Computed values

Task: estimate the r²SCAN result for O vacancy decorated with 2 H atoms near the amorphous La2O3/amorphous HfO2 interface (at a depth of 0.5 Å in amorphous HfO2 from interface 1) (remark: one site in one model; this method missed its lab check).
Answer: length of the O-H bond, charge +2 0.970 Å, harmonic O-H stretch frequency at charge +2 3675 cm^-1, anharmonic O–H stretching frequency, charge state +2 3493 cm^-1, harmonic O-D stretching-mode wavenumber in the +2 charge state 2675 cm^-1 and anharmonic O-D stretch wavenumber at charge state +2 2578 cm^-1

Task: estimate the r²SCAN result for Zn on In's site with added H near the interface of amorphous HfO2 on amorphous In2O3 (3.1 Å into the amorphous In2O3 from interface 1) (remark: one site in one model; this method missed its lab check).
Answer: length of the O-H bond, charge +2 0.985 Å, harmonic O-H stretch frequency at charge +2 3351 cm^-1, anharmonic O–H stretching frequency, charge state +2 3066 cm^-1, harmonic O-D stretching-mode wavenumber in the +2 charge state 2439 cm^-1 and anharmonic O-D stretch wavenumber at charge state +2 2290 cm^-1

Task: estimate the r²SCAN+rVV10 result for an O dangling bond (backed by three Hf) with added H near the interface of amorphous HfO2 on monolayer WS2 (1.5 Å into the amorphous HfO2 from interface 2) (remark: one site in one model; this method missed its lab check).
Answer: length of the O-H bond, charge 0 0.962 Å, harmonic O-H stretch frequency at charge 0 3777 cm^-1, anharmonic O–H stretching frequency, charge state 0 3589 cm^-1, harmonic O-D stretching-mode wavenumber in the 0 charge state 2750 cm^-1 and anharmonic O-D stretch wavenumber at charge state 0 2649 cm^-1

Task: estimate the r²SCAN result for a Ge dangling bond (backed by two Si and one Ge) with added OH near the interface of SiO2 on relaxed Si0.25Ge0.75(001) (1.4 Å from interface 1 on the Si0.25Ge0.75 side) (remark: one site in one model; its depth differs with its charge; this method missed its lab check).
Answer: length of the O-H bond, charge 0 0.966 Å, harmonic O-H stretch frequency at charge 0 3681 cm^-1, anharmonic O–H stretching frequency, charge state 0 3460 cm^-1, harmonic O-D stretching-mode wavenumber in the 0 charge state 2680 cm^-1 and anharmonic O-D stretch wavenumber at charge state 0 2563 cm^-1

Q: What does r²SCAN give for a regular Si-Si bond with added H and OH near the interface of Si4O5N2 on Si(001) (in the silicon, 1.0 Å away from interface 1) (remark: one site in one model; this method missed its lab check)?
A: The length of the O-H bond, charge 0 is 0.973 Å, the harmonic O-H stretch frequency at charge 0 is 3580 cm^-1, the anharmonic O–H stretching frequency, charge state 0 is 3349 cm^-1, the harmonic O-D stretching-mode wavenumber in the 0 charge state is 2606 cm^-1 and the anharmonic O-D stretch wavenumber at charge state 0 is 2484 cm^-1.